First-principles data

Ta10Nb in C2/m, (001) surface, 14.2 Å film by SG4 => theoretical band gap 0.00 eV
Ni<sub>12</sub>CoRh<sub>3</sub> in P4/mmm by PET-OMat-S (machine-learned potential) => bulk modulus 196 GPa
FeBe<sub>4</sub>Si in F-43m, rhenium dopant on an iron site (ReFe), 25% Re by DFT-r2SCAN => lattice constant a 5.881 Å, mean distance from the doped site to its 16 nearest neighbours 2.488 Å, change in volume per atom 3.712 %
AgRbO<sub>2</sub> in Cmcm by HISS => theoretical band gap 3.60 eV
In<sub>3</sub>Au<sub>4</sub>Pd<sub>2</sub>, (001) thin film, about 8 Å thick (on the ordered crystal's own axes) by BEEF-vdW => density of states within about 0.2 eV of the Fermi level 0.347 states/eV per atom
Nb3Se2 in I4/mmm, sheet, 1 layer by r2SCAN+D3(BJ) => cleavage energy 0.63 J/m2
HfVS2Se2, neutral Hf vacancy in a sheet, 36-atom cell by DFT-PBEsol => height between the outermost atoms 3.083 Å, mean outward shift of the defect site's first shell of neighbours -0.085 Å, largest shift of a host atom 0.224 Å
CrAu8 in I4/mmm, (100) surface, 8.6 Å film by DFT-PBEsol => surface energy 1.25 J/m2
Ga<sub>2</sub>IrBa in P6<sub>3</sub>/mmc, lead dopant on a gallium site (PbGa), 1 in 16 by DFT-PBEsol => density of states within about 0.4 eV of the Fermi level 0.666 states/eV per atom
SnAu<sub>2</sub>In<sub>2</sub> in P2<sub>1</sub>/m, (0 1 0) surface plane, 7.1 Å film by HISS+SOC => work function 4.51 eV
InAu<sub>4</sub>Si in P-1, (1 0 0) surface plane, 8.9 Å film by DFT-PBEsol (remark: doubtful: the cells may differ in a second way, such as a distortion that only some of them made, so their differences needn't come from the stated change) => surface energy 0.79 J/m2
Pt<sub>2</sub>TiHfSe<sub>8</sub> in C2, neutral hafnium-on-platinum antisite defect (HfPt) (site 2 of 2), 36-atom cell, from the pure elements by rVV10 (remark: doubtful: it relaxed to a cell whose proportions differ from the given one's by over 8%) => formation energy -2.81 eV